The reaction Al-O + NH3 → Al-NH2 + H-O of one molecule with one Al-O bond in amorphous phase of Al3O3N (at one 1.78 Å bond picked for a low transition state and for a low product, with the attacked Al bonded to 4 O and 1 N, and the leaving O to 3 Al at angles of 131° and 134° to the bond) was studied in r2SCAN+rVV10 (remark: this method missed its lab check on reaction energies; a learned potential made the glass; other bonds change too; the search is unsure in glasses with a metal; the attacked bond doesn't fully break), where its reaction energy relative to the gas-phase molecule and the pristine glass (negative = exothermic) equals 0.06 eV. Within r2SCAN+rVV10//rev-vdW-DF2, acac elimination, SiIOC(CH3)(CHC(CH3)(O))* → acac* + SiI*, on Sc/Si-terminated ScSi(010) (c < a < b axis convention) (acac: acetylacetonate) (remark: not checked against measurements) is found to have an energy of reaction with all species adsorbed separately of -0.81 eV. Within optB88-vdW//rev-vdW-DF2, SiCl(CH3)3* dissociation into SiCl(CH3)2* and CH3* on Ni(111) (remark: not checked against measurements) is found to have an energy of reaction with all species adsorbed separately of -0.38 eV. Within RPBE//rev-vdW-DF2, the reaction N2H4* → NH2NH* + H* on Rh(211) precovered with 5.6 Cl per nm² (1.07 nm² cell) (remark: not checked against measurements) is found to have an energy of reaction with all species adsorbed separately of 0.51 eV. the reaction Al(CH3CH(CH2)CH3)2(Cp)* → Al(CH3CH(CH2)CH3)(Cp)* + CH3CH(CH2)CH3* on Al/Cu-terminated η2-CuAl(001) (axes b < c < a) was studied in RPBE//rev-vdW-DF2 (remark: this method puts whole depositions too far uphill; an adsorbate's ring lies on the surface, and has nearly left its metal), where its energy of reaction with all species adsorbed separately equals -0.64 eV. Within HSE06-D3(BJ)//r2SCAN+rVV10, the ligand transfer F* + SiHCl(CH3)2 → Cl* + SiHF(CH3)2, which hands Cl to a top Li atom (originally bonded to 5 F) on (100) LiF (simulation cell with a 1.18 nm² cross-section parallel to the surface) (remark: not checked against measurements; the product has a lower form) is found to have a reaction energy at infinite separation of both reactants and products of 1.47 eV and a product desorption energy of 1.23 eV. The etch step (*O)3Si(OH) + HF(g) + NH3(g) → (*O)3SiF + H2O(g) + NH3(g) (HF replacing OH, with NH3 as the proton's relay) on α-quartz SiO2(10-10) surface with 7.6 vicinal Si-OH groups per nm² (computational cell spanning 1.31 nm² in the surface plane) was studied in rev-vdW-DF2//r2SCAN+rVV10 (remark: not checked against measurements), where its energy of reaction for infinitely separated reactants and products equals 0.08 eV, its energy of the adsorbed products relative to the separated reactants equals -1.14 eV and its total desorption energy of the two gaseous products equals 1.22 eV. Within optB88-vdW//rev-vdW-DF2, the surface reaction N2O(ad) → N2(ad) + O(ad) on ethylbenzene-modified Mo(110) (1.7 molecules nm⁻²) (1.75 nm² cell, PhEt: ethylbenzene) (remark: not checked against measurements; it may split as it lands; the search may have missed a lower arrangement of the layer) is found to have an energy of reaction with all species adsorbed separately of -3.21 eV. Within r2SCAN+rVV10//rev-vdW-DF2, CCHCCC(ads) → CCHCC(ads) + C(ads) on mixed-terminated (Al/Ru) RuAl(110) (remark: not checked against measurements; the slab's lower magnetic state isn't used) is found to have an energy of reaction with all species adsorbed separately of -0.58 eV. Within r2SCAN+rVV10, the etch step *TiF + *O + HF(g) + H2O(g) → *TiF-F + *O-H + H2O(g) (HF splitting its H-F bond over TiF and O, with H2O as the proton's relay) on rutile-type TiO2(110) fluorinated to 5.2 terminal F and 5.2 bridging F per square nanometer (simulation cell with a 1.15 nm² cross-section parallel to the surface) (remark: not checked against measurements; sensitive to the slab's thickness; the product is barely a minimum; the surface is metastable, as it has a lower form) is found to have a reaction energy before product desorption, relative to the separated reactants of -0.07 eV. Within optB88-vdW//rev-vdW-DF2, the reaction CH3OH* → CH3O* + H* on Ru(0001) precovered with 0.6 p-cymene per nm² (1.59 nm² cell, cymene: p-cymene) (remark: not checked against measurements) is found to have an energy of reaction with all species adsorbed separately of -0.58 eV. Within rev-vdW-DF2, Pt(CO)2* dissociation into Pt(CO)* and CO* on Pt(111) (remark: this method puts whole depositions too far uphill) is found to have an energy of reaction with all species adsorbed separately of -0.20 eV. Within RPBE//rev-vdW-DF2, CH3CH2I* → CH3CHI* + H* on Ir(111) already carrying 11.6 × 10¹⁴ F adatoms/cm² (1.03 nm² of surface per periodic cell) (remark: not checked against measurements) is found to have an energy of reaction with all species adsorbed separately of 0.63 eV. The reaction O-H* + O-SiH2Cl* → (O)2SiH2* + HCl (later ligand exchange; following O-H* + SiH2Cl2 → O-SiH2Cl* + HCl; the grafted Si is bonded to one O of the surface) on hydroxylated α-Al2O3(0001), with 15.3 bridging OH per nm² (1.37 nm² cell) was studied in r2SCAN+rVV10 (remark: not checked against measurements), where its ΔE_rxn (separated products, best site found) equals 0.76 eV. Within RPBE//r2SCAN+rVV10, the reaction CCTBA → CO* + C11H10Co2O5* (dissociative adsorption) on bare W(110) (1.13 nm² cell) (remark: not checked against measurements) is found to have a ΔE_rxn from the separated reactants to the product of -2.08 eV and a reaction energy ΔE, separated reactants → product, at the most favorable site found of -4.17 eV. Within r2SCAN+rVV10, the etch step *InCl + HCl(g) → *InCl-Cl + H (on 1 As) (HCl splitting its H-Cl bond; once the site has reacted with 1 HCl) on bare (110)-oriented In0.5Ga0.5As substrate (computational cell spanning 1.46 nm² in the surface plane) (remark: not checked against measurements; other bonds change too; the alloy is an ordered stand-in; the product isn't quite the equation's) is found to have a reaction energy ΔEr (product relative to isolated reactants) of -1.06 eV. the reaction CCCC(CF)O* → CCCC(C)O* + F* on Al/Cu-terminated θ-CuAl2(101) was studied in RPBE//rev-vdW-DF2 (remark: not checked against measurements; the surface itself rearranges), where its energy of reaction with all species adsorbed separately equals -1.86 eV. Within optB88-vdW//rev-vdW-DF2, the fragmentation of surface-bound SiClN(CH3)2 into N(CH3)2 and SiCl adsorbates on NiSi(010) (Ni and Si in the terminating layer, unit cell edges b < a < c) (remark: not checked against measurements) is found to have an energy of reaction with all species adsorbed separately of 0.18 eV. Within r2SCAN+rVV10, the reaction Cl* + H* → HCl(g) (recombinative desorption) at two bonded surface atoms (In-Cl and Sb-H) on otherwise adsorbate-free InSb(110) surface (cell cross-section 1.80 nm² parallel to the surface) (remark: not checked against measurements) is found to have a reaction energy with products at infinite separation of 0.99 eV, a surface reaction energy excluding product desorption of 0.53 eV and a desorption energy of the gaseous product of 0.46 eV. The reaction Ga-O + H2O → Ga-OH + H-O of one molecule with one Ga-O bond in amorphous phase of InGaZnO4 (mean of representative bonds, n = 3) was studied in r2SCAN+rVV10 (remark: this method missed its lab check on reaction energies; a learned potential made the glass; the search is unsure in glasses with a metal; many such bonds gave no path; at some sites the attacked bond doesn't fully break; at some sites it includes a lasting rearrangement of the glass), where its reaction energy relative to the gas-phase molecule and the pristine glass (negative = exothermic) equals 0.48 eV. The ligand transfer Cl* + Al(CH3)3 → CH3* + AlCl(CH3)2, which hands CH3 to a top Ga atom (originally bonded to 3 N and 2 Cl) on GaN(0001) with three Cl for every four top Ga atoms (simulation cell with a 1.05 nm² cross-section parallel to the surface) was studied in HSE06-D3(BJ)//r2SCAN+rVV10 (remark: not checked against measurements; other bonds change too; the polar slab has an unscreened field), where its reaction energy at infinite separation of both reactants and products equals -0.57 eV and its product desorption energy equals 0.60 eV. The reaction Si-O + HCl → Si-Cl + H-O of one molecule with one Si-O bond in amorphous phase of MgSiO3 (at one 1.57 Å bond between the attacked Si (bonded to 4 O) and the leaving O (bonded to 1 Si and 1 Mg, bond angle 117°), selected for its low transition state) was studied in rev-vdW-DF2 on r2SCAN+rVV10 geometries (remark: the same calculation in r2SCAN+rVV10 missed its lab check on reaction energies; a learned potential made the glass; other bonds change too; the search is unsure in glasses with a metal; the molecule splits at another bond first; the attacked bond doesn't fully break), where its reaction energy relative to the gas-phase molecule and the pristine glass (negative = exothermic) equals 1.22 eV. The etch step (*Ge)GeH3 → *GeH + GeH2(g) (GeH2 leaving; once the site has reacted with 2 H2) on Si0.5Ge0.5(100)(2×1) with two H per dimer (one on each atom) (computational cell spanning 1.22 nm² in the surface plane) was studied in rev-vdW-DF2//r2SCAN+rVV10 (remark: r2SCAN+rVV10 missed its lab check on desorption; may include the relief of strain in an etched pit; one random arrangement of the alloy), where its reaction energy ΔE with the products at infinite separation equals 2.00 eV. the reaction SiCl* → Cl* + Si* on Ru/Si-terminated CsCl-type RuSi(110) precovered with 6.2 P per nm² (0.97 nm² cell) was studied in rev-vdW-DF2 (remark: not checked against measurements; the surface itself rearranges), where its energy of reaction with all species adsorbed separately equals 0.67 eV.